According to SevenNet-0 (machine-learned potential), Cd2AgSn2 (space group I41/amd) has an enthalpy of formation of 0.00 eV atom⁻¹.